| formula | symmetry | system | functional | remark | result |
|---|---|---|---|---|---|
| CaZrP | P4/nmm | (100) surface, 14.4 Å film | HSE06 | - | electronic DOS in a window of about ±0.2 eV centered on the Fermi energy 0.357 states/eV per atom |
| MnNi₅(010) slab | Cmmm, no. 65 | 10.5 Å slab | r2SCAN | - | electronic DOS in a window of about ±0.2 eV centered on the Fermi energy 0.793 states/eV per atom; spin polarization near the Fermi level -74.47 %; largest local magnetic moment (spin contribution) 3.605 μB |
| ordered WSi₁.₅Ge₀.₅(010) slab | Amm2, no. 38 | 9.1 Å slab | r2SCAN | doubtful | electronic DOS in a window of about ±0.2 eV centered on the Fermi energy 0.431 states/eV per atom |
| Y₂NiGe | - | slab cut parallel to the (010) plane, roughly 8 angstroms thick, using the ordered phase's crystallographic axes, outermost nickel atoms replaced by iron | r2SCAN | - | electronic DOS in a window of about ±0.2 eV centered on the Fermi energy 0.540 states/eV per atom; spin polarization near the Fermi level -68.00 %; largest local magnetic moment (spin contribution) 2.924 μB |
| Ag₅Cu₃ | C2/m, no. 12 | - | LDA | - | electronic DOS in a window of about ±0.2 eV centered on the Fermi energy 0.269 states/eV per atom |
| Bi₂SbTe(112̄0) slab | R3̄m, no. 166 | 9.2 Å slab | PBEsol | doubtful | electronic DOS in a window of about ±0.2 eV centered on the Fermi energy 0.457 states/eV per atom |
| NbWMo3 | I4mm | (100) surface, 9.5 Å film | HSE06 | - | electronic DOS in a window of about ±0.2 eV centered on the Fermi energy 0.663 states/eV per atom |
| CaNi₂Ga(101̄0) slab | P6₃/mmc, no. 194 | 10.6 Å slab | r²SCAN+rVV10 | doubtful | electronic DOS in a window of about ±0.2 eV centered on the Fermi energy 0.777 states/eV per atom |
| K₂NbCl₂Br₄(001) slab | C2/m, no. 12 | 11.8 Å slab | SCAN+rVV10 | - | electronic DOS in a window of about ±0.2 eV centered on the Fermi energy 1.097 states/eV per atom |
| HfTiSe₂Te₂ | Cm, no. 8 | two-dimensional crystal, 1 monolayer | PBEsol | - | electronic DOS in a window of about ±0.2 eV centered on the Fermi energy 0.253 states/eV per atom |
| TiTaAlN | P-6m2 | (11-20) surface, 4.5 Å film | HSE12s+SOC | - | electronic DOS in a window of about ±0.2 eV centered on the Fermi energy 0.403 states/eV per atom |
| LaAu₂GaSi(100) slab | P4/nmm, no. 129 | 10.8 Å slab | r²SCAN+D3(BJ) | - | electronic DOS in a window of about ±0.2 eV centered on the Fermi energy 0.451 states/eV per atom |
| FeAuSb₄(010) slab | P2₁/c, no. 14 | 9.6 Å slab | HSE06 | - | electronic DOS in a window of about ±0.2 eV centered on the Fermi energy 0.180 states/eV per atom |
| Ti₂NbAl₃ | Cmmm, no. 65 | - | r2SCAN | - | electronic DOS in a window of about ±0.2 eV centered on the Fermi energy 0.615 states/eV per atom |
| TaCo2Ni | R-3m | (0001) surface, 18.5 Å film | PBEsol | - | electronic DOS in a window of about ±0.2 eV centered on the Fermi energy 0.864 states/eV per atom; spin polarization near the Fermi level -37.08 %; largest local magnetic moment (spin contribution) 0.844 μB |
| CaAuAgIn(110) slab | F4̄3m, no. 216 | 9.8 Å slab | optB88-vdW | doubtful | electronic DOS in a window of about ±0.2 eV centered on the Fermi energy 0.525 states/eV per atom |